First-principles data

PaS2Br2 (C2/m) by r2SCAN+rVV10 → electron band mass 2.90 mₑ
MnPtSnO<sub>6</sub> (P4<sub>2</sub>nm, #102) by r2SCAN+U → electron band mass 1.30 mₑ